compound, case, functional, remark, harmonic freq. (intensity-weighted avg.) [cm-1]
α-cristobalite SiO2(101) with 4.9 single silanols per nm², "band of the bend of OH bonded to Si (mixed with the Si-O stretch of OH bonded to Si; 3 modes per cell) at the reacting site after the step O-H* + MoCl5 → O-MoCl4* + HCl, 1.6 nm² cell", rev-vdW-DF2, such values missed their lab check in r2SCAN+rVV10; the product may have lower forms, 857